1. OH-terminated α-cristobalite SiO<sub>2</sub>(101), 4.9 single SiOH/nm², reaction O-H* + V(NMe2)4 → O-V(NMe2)3* + HNMe2 (first ligand exchange), 1.63 nm² cell: ωB97M-V//r2SCAN+rVV10 (remark: not checked against measurements) adsorption energy before reaction (negative if bound) -0.93 eV, reaction energy (from the separated reactants to the separated products) -1.07 eV, reaction energy (from the separated reactants to the separated products, at the best site found) -1.32 eV, reaction energy (from the separated reactants to the adsorbed products, before desorption) -1.35 eV, desorption energy of the gaseous product 0.28 eV